## Cu(111) (clean surface), bis(cyclopentadienyl)dimethylhafnium adsorbed on a full inhibitor layer of pyridine (bound by pyridine → C5H4N* + ½ H2; 4.7 per nm²), less one molecule per cell,, 1.48 nm² of surface per supercell
transition-state theory on rev-vdW-DF2//r2SCAN+rVV10 results
remark: not checked against measurements; with estimated vibrations
log10[k_des,mol (s⁻¹)] at 150 °C: 12.0

## amorphous SiO2 with 4.1 OH per nm², reaction O-H* + Hf(NMe2)4 → O-Hf(NMe2)3* + HNMe2 (Hf(NMe2)4 = tetrakis(dimethylamido)hafnium) at a full inhibitor layer of (dimethylamino)dimethyl(octyl)silane (bound by SiMe2(nOct)(NMe2) + H* → SiC10H23* + C2H7N; 2.8 per nm²), 1.45 nm² cell, gas at 10 Pa
transition-state theory on optB88-vdW//r2SCAN+rVV10 results
remark: not checked against measurements; a higher saddle may lie on the way; an unconfirmed saddle; one patch of a glass that a learned potential made; the separated products may be too high; the slab has a lower form; with estimated vibrations
log10 of the net rate per site in s⁻¹ at 150 °C, for this reaction in the absence of competing ones: -24.2
log10 of the net rate per site in s⁻¹ at 250 °C, for this reaction in the absence of competing ones: -20.6
log10 of the net rate per site in s⁻¹ at 350 °C, for this reaction in the absence of competing ones: -18.1

## amorphous HfO2 with 6.7 OH/nm², reaction O-[C3H9Si]* + Hf(NO3)4 → O-Hf(NO3)3* + [C3H9Si]NO3 at a full inhibitor layer of (dimethylamino)trimethylsilane (bound by SiMe3(NMe2) + H* → SiC3H9* + C2H7N; 2.5 per nm²), less one molecule per cell,, 10 Pa gas pressure, 1.19 nm² cell
transition-state theory on HSE06-D3(BJ)//r2SCAN+rVV10 results
remark: not checked against measurements; one patch of a glass that a learned potential made; with estimated vibrations
log10 of the net rate per site in s⁻¹ at 150 °C, for this reaction in the absence of competing ones: -12.4
log10 of the net rate per site in s⁻¹ at 250 °C, for this reaction in the absence of competing ones: -7.6
log10 of the net rate per site in s⁻¹ at 350 °C, for this reaction in the absence of competing ones: -5.9

## amorphous MoO3 with 4.1 OH/nm² (model of the native oxide on Mo), reaction O-H* + MoCl5 → O-MoCl4* + HCl at a full inhibitor layer of bis(dimethylamino)dimethylsilane (bound by SiMe2(NMe2)2 + H* → SiC4H12N* + C2H7N; 2.0 per nm²), 10 Pa gas pressure, 1.46 nm² cell
transition-state theory on optB88-vdW//r2SCAN+rVV10 results
remark: not checked against measurements; from a constrained structure, not a true saddle; its electronic state is in doubt; one patch of a glass that a learned potential made; with estimated vibrations
log10 of the back-reaction rate constant in s⁻¹ at 400 °C: 9.5
log10 of the reaction probability per surface collision at 400 °C: -2.3

## amorphous Al2O3 with 7.2 OH per nm², reaction MoCl5 → MoCl4* + Cl* at a full inhibitor layer of trimethoxy(phenyl)silane (bound by SiPh(OMe)3 + H* → SiC8H11O2* + CH4O; 1.8 per nm²), 1.11 nm² cell
rev-vdW-DF2//r2SCAN+rVV10 results
remark: not checked against measurements; in the adsorbed product the ligand only bridges to the surface; one patch of a glass that a learned potential made; the slab has a lower form
reaction energy before product desorption, relative to the separated reactants: -0.84 eV

## bare Ru(0001), tetrakis(dimethylamido)hafnium adsorbed on a full inhibitor layer of diethyl disulfide (bound by Et2S2 → 2 C2H5S*; 2.5 per nm²), less one molecule per cell,, 1.57 nm² cell
r2SCAN+rVV10 results
minimum Hf(molecule)–S(inhibitor) distance: 3.16 angstrom
shortest Hf–Ru distance between the molecule and the surface (Hf in the molecule, Ru in the surface): 3.36 angstrom
shortest N–Ru distance between the molecule and the surface (N in the molecule, Ru in the surface): 2.19 angstrom
precursor Hf height above the top non-hydrogen atom of the undisturbed layer: -0.8 angstrom
Bader net charge of the adsorbate: 0.01 e

## 2×1-reconstructed Si(100) with both atoms of each dimer terminated by one Cl apiece, (cyclopentadienyl)tris(dimethylamido)hafnium adsorbed, 1.18 nm² of surface per supercell
rev-vdW-DF2//r2SCAN+rVV10 results
remark: not checked against measurements; an electron probably moves on adsorption
E_ads of the molecule (negative = bound): -0.55 eV

## pristine TiN(100), reaction Ru(tmm)(CO)3 → Ru(tmm)(CO)2* + CO* (Ru(tmm)(CO)3 = tricarbonyl(trimethylenemethane)ruthenium) at a full inhibitor layer of phenol (bound by phenol → C6H5O* + ½ H2; 5.6 per nm²), less one molecule per cell,, 10 Pa gas pressure, 1.78 nm² cell
transition-state theory on optB88-vdW//r2SCAN+rVV10 results
remark: not checked against measurements; from a constrained structure, not a true saddle; with estimated vibrations
E_a(from adsorbed state, 250 °C) in the Arrhenius rate law: 4.52 eV
decadic logarithm of the rate coefficient in s⁻¹ for reaction out of the adsorbed state at 250 °C: -32.3
log10 of the reaction probability per surface collision at 250 °C: -42.2

## W(110) (clean surface), reaction Mo(cht)(CO)3 → Mo(cht)(CO)2* + CO* (Mo(cht)(CO)3 = tricarbonyl(cycloheptatriene)molybdenum) at a full inhibitor layer of pyridine (bound by pyridine → C5H4N* + ½ H2; 4.7 per nm²), 10 Pa gas pressure, 1.48 nm² cell
transition-state theory on optB88-vdW//r2SCAN+rVV10 results
remark: not checked against measurements; a higher saddle may lie on the way; the inhibitors move aside, over an unknown barrier; with estimated vibrations
E_a(from adsorbed state, 250 °C) in the Arrhenius rate law: 2.97 eV
decadic logarithm of the rate coefficient in s⁻¹ for reaction out of the adsorbed state at 250 °C: -18.9
log10 of the back-reaction rate constant in s⁻¹ at 250 °C: -9.0
log10 of the reaction probability per surface collision at 250 °C: -30.7

## (2×1)-O/Mo(110) with 1/2 ML of O at 3-fold sites, HfCl4 adsorbed on a full inhibitor layer of aniline (bound by aniline → C6H6N* + ½ H2; 3.9 per nm²), 1.82 nm² of surface per supercell
r2SCAN+rVV10 results
remark: not checked against measurements
E_ads of the molecule (negative = bound): -0.60 eV

## β-Si3N4(0001) with 6.0 OH and 6.0 NH per nm², reaction N-H* + Mo(PhEt)2 → N-Mo(PhEt)(PhEt·H)* (Mo(PhEt)2 = bis(ethylbenzene)molybdenum), 1.50 nm² cell
HSE06-D3(BJ)//r2SCAN+rVV10 results
remark: r2SCAN+rVV10 missed its lab check on barriers; a lower path may exist; a structure isn't fully relaxed; its electronic state is in doubt; the slab has a lower form
activation barrier from the adsorbed state: 4.96 eV
E_TS relative to the separated reactants: 3.96 eV

## uncovered cubic TaN(100) in a distorted form, (dimethylamino)trimethylsilane adsorbed, 1.54 nm² of surface per supercell
rev-vdW-DF2//r2SCAN+rVV10 results
remark: not checked against measurements; a structure isn't fully relaxed; its electronic state is in doubt; the ideal slab's distortion is peculiar to this cell
E_ads of the molecule (negative = bound): -1.11 eV